Computed values

formula; symmetry; case; theory; remark; ΔE_sub [eV]
beta-molybdenum digermanide; -; indium-for-germanium substitution, 1-in-18 replacement; MACE-MPA-0 (machine-learned potential); -; 1.15
monoclinic AlB3P3As; No. 6; selenium-for-arsenic substitution, 1-in-8 replacement; HSE06 hybrid DFT; doubtful: it includes the strain energy of another functional's geometry; 1.42